Computed values

Mo₃ReS₈ (#187) / DFT (PBE) / D(E) averaged from about 0.4 eV below to about 0.4 eV above E_F: 0.257 states/eV per atom
ReMoO₆ (#129), (001) in-plane biaxial strain of -4.5% / DFT (r2SCAN) / D(E) averaged from about 0.4 eV below to about 0.4 eV above E_F: 0.149 states/eV per atom / mean biaxial stress (tension positive): -9.022 GPa